[HSE06 on r2SCAN+rVV10 geometries] t-phase ZrO2 (P42/nmc) with 6.25% Al (cation-site basis) and 1.56% compensating O vacancies (O-site basis), lattice-matched to the polar phase's (001) plane under +1% biaxial strain, own minimum-energy orientation, cation disorder from a single Zr30Al2O63 SQS (remark: not checked against measurements; the tetragonal cell is distorted, and is tetragonal only on average): calculated VBM–CBM gap (counting any defect levels) = 5.29 eV